Computed values

Crystal  Symmetry  Case  Theory  Result
Al1 La2 O6 Sc1  P4/mmm  at 8 gigapascals  GGA-PBE  calculated minimum direct energy gap 3.080 eV
Mo1 S6 W2  P3m1  ε_biax = -1.5% in the (0001) plane  PET-MAD-S 1.6+D3(BJ) (machine-learned potential)  average volume per atom 17.4 Å3/atom
Al1 In3 P2 Sb2  Amm2  -  r²SCAN  average volume per atom 28.7 Å3/atom
NaLiMg2F6  Amm2  at 10 GPa  r²SCAN  average volume per atom 9.2 Å3/atom